Simulation summary

bixbyite In₂O₃ (Ia-3), O self-interstitial, charge -2, C3 symmetry, atom: the defect's O, with 4 In and 6 O as neighbours by r2SCAN => largest principal self-force constant with all other atoms frozen 17.4 eV/Å², on-site IFC (intermediate axis, other atoms fixed) 17.3 eV/Å², self-force constant along the softest principal axis with the rest of the lattice frozen 10.3 eV/Å²
aluminum vacancy near the interface of (0001)-oriented Al₀.₂₅Ga₀.₇₅N with Al₂O₃, d = 4.1 Å from interface 2 into Al₀.₂₅Ga₀.₇₅N, (000-1) N-face of Al₀.₂₅Ga₀.₇₅N abutting Al₂O₃, NN: 4 N by HSE06 (remark: one site in one model; the defect moves or rebonds away from this site; not converged with the cell's size; this method missed its lab check) => effective U for charge state +3 0.83 eV
Ni(CO)₄* → Ni(CO)₃* + CO* over NiAl(110) terminated by Al and Ni, C₂H₅ precoverage 4.3 nm⁻², in-plane cell area 0.94 nm² by r2SCAN+rVV10//rev-vdW-DF2 (remark: the same calculation in rev-vdW-DF2 missed its lab check on clean surfaces' barriers; the layer rearranges into a higher form than its reference, and a lower one may exist; any barrier to entering the layer is left out) => transition-state energy referenced to the vapor-phase reactant -1.86 eV
Nb (Im-3m), Rh solute substituting for Nb at the edge dislocation with Burgers vector 1/2⟨111⟩, b = 1/2⟨111⟩, line direction ⟨112⟩, slip plane (110), defect spacing of 8.0 Å along the line by r2SCAN on PBEsol geometries (remark: this method missed its lab check in other metals) => segregation energy to the dislocation, sign chosen so that positive means attraction 0.18 eV
4H-SiC, Ti atom occupying a Si lattice site adjacent to a Ga atom occupying a Si lattice site, 4H polytype, Si(h) and Si(k) sites, q = 0, S = 1/2, symmetry ~Cs by r2SCAN on HSE06 geometries (remark: probably depends on the cell's size) => net unpaired spin on all carbon atoms combined 0.95 electrons, net unpaired spin on all gallium atoms combined 0.02 electrons, net unpaired spin on all silicon atoms combined 0.03 electrons, net unpaired spin on all titanium atoms combined 0.00 electrons
rutile GeO2 (P42/mnm), W on Ge's site, charge +2 by PBEsol (partly with r2SCAN force constants) + T-matrix (remark: not checked against measurements; the defect's scattering is probably a little low; a charged defect's resonance can depend on the cell's size; rough, as a distortion around the defect is nearly unstable) => frequency of the lowest phonon-scattering resonance, sharp or broad, determined from scattering phase shifts 1.1 THz
diamond-cubic Ge (Fd-3m), Ag on Ge's site, at the measured lattice, charge -2, spin 1/2, about Cs symmetry, nucleus: Ge with 4 Ge at 2.44 to 2.45 Å, 3.99 Å from the atom with the most spin, mean of 3 alike by DD-PBE0 on HSE06 geometries (remark: probably depends on the cell's size; sensitive to the k-mesh) => ∫(ρ↑ − ρ↓) dV over the atom's Voronoi cell 0.020 electrons
GaSb (F-43m), Sb primary knock-on atom (PKA), one 13.1 eV recoil event along [0.75 0.4 1] in a 144-atom cell at 0 K, 4-fold coordinated by Ga, launched 54° from the vector to a bonded neighbour, initial line of flight passing 1.4 Å from the Sb atom 4.1 Å ahead by r2SCAN molecular dynamics => PKA displacement at t = 76.83 fs 2.76 Å, PKA displacement at t = 114.31 fs 3.35 Å, PKA displacement at t = 172.57 fs 3.93 Å, PKA displacement at t = 255.07 fs 4.30 Å, PKA displacement at t = 386.69 fs 4.08 Å, PKA displacement at t = 574.19 fs 4.83 Å
otherwise H-saturated Si(111) surface, band of the antisymmetric Si-H stretch of SiH3 bonded to Si (4 modes per cell) at the reacting site after the step Si2H6(g) → SiH3* + SiH3* (at two neighbouring top atoms (bare Si and bare Si)), in-plane cell area of 1.2 nm² by r2SCAN+rVV10 (remark: the product may have lower forms) => minimum harmonic wavenumber among the band's modes 2209 cm-1, harmonic vibrational frequency of the band's highest mode 2217 cm-1
the reaction RhCl(PF3)2* + Al* → Rh(PF3)2* + AlCl* on Rh(100) by harmonic transition-state theory on RPBE//rev-vdW-DF2 (remark: a bond is so stretched that an adsorbate may be little more than its pieces; the barrier may be far too high, as the path may not begin at the reactant's lowest pose) => base-10 logarithm of the per-site forward rate constant in s⁻¹ at 200 °C and unit coverages 9.5, base-10 logarithm of the per-site forward rate constant in s⁻¹ at 300 °C and unit coverages 10.0, base-10 logarithm of the per-site forward rate constant in s⁻¹ at 400 °C and unit coverages 10.4
gas-phase dissociative ionization e⁻ + TiCl3(Me-amd) → TiCl2(Me-amd)⁺ + Cl + 2 e⁻, Me-amd: N,N'-dimethylacetamidinato by B2GP-PLYP-D3(BJ)//ωB97X-D3(BJ) (remark: not checked against measurements) => thermochemical reaction threshold ΔE(0 K) 10.15 eV
alpha-GaN, Sc atom occupying a Ga lattice site adjacent to an As atom occupying a N lattice site, defect charge +2, total spin 1, approximate point group Cs by r2SCAN on HSE06 geometries => net unpaired spin on all arsenic atoms combined 0.69 electrons, net unpaired spin on all gallium atoms combined 0.17 electrons, net unpaired spin on all nitrogen atoms combined 1.14 electrons, net unpaired spin on all scandium atoms combined 0.00 electrons
polar orthorhombic (Pca21) Hf0.5Zr0.5O2 with Mg on 6.25% of the cation sites and Nb on 12.5% of the cation sites, stress-free, one quasi-random Hf13Zr13Nb4Mg2O64 cell by PBEsol (remark: not checked against measurements) => bulk modulus (Voigt–Reuss–Hill average) 195 GPa, Hill-averaged shear modulus 100 GPa
one Br atom on free-standing graphene with a single C vacancy whose 3 rim atoms are replaced by N by r2SCAN+rVV10 (remark: barely checked against measurements) => atomic binding energy at the strongest binding site (free-atom reference, exothermic positive) 1.00 eV, E_ads(½ Br₂) at the deepest site 0.16 eV, change in adsorption energy from the pristine sheet to the deepest site, negative if more strongly bound -0.26 eV
Nb diffusion along the coincidence interface of Mo(110) with Ti-terminated TiN(111), matched at 14:13 surface cells, rotated by 0.8°, TiN strained by 0.2% and -2.7% by PBEsol (remark: the same calculation in r2SCAN missed its lab check; an idealized interface) => migration energy of the substitutional niobium–molybdenum vacancy complex along [-111] 1.35 eV, migration energy of the substitutional niobium–molybdenum vacancy complex along [1-12] 1.35 eV
hydroxylated wurtzite ZnO(0001) bearing 5.6 bridging OH groups per nm², reaction O-ZnCl* + H2O → O-Zn(OH)* + HCl (co-reactant's ligand exchange; following O-H* + ZnCl2 → O-ZnCl* + HCl; the grafted Zn is bonded to one O and one OH of the surface), in-plane supercell area of 1.08 nm² by HSE06-D3(BJ)//r2SCAN+rVV10 (remark: the polar slab has an unscreened field; the reference surface relaxed to a lower form; the surface rearranged as it relaxed) => computed thin-slab E_g including surface states prior to reaction 2.31 eV, pre-reaction HOMO level of the slab relative to E_vac -6.14 eV, energy of the slab's lowest unoccupied state relative to the vacuum level before reaction -3.83 eV